α-anhydrous magnesium chloride | PBE+D3(BJ) | CBM effective mass: 0.38 m_e